DFT (r2SCAN) run on Sc2SiAs [Cmcm] finished: average volume per atom = 19.4 Å^3/atom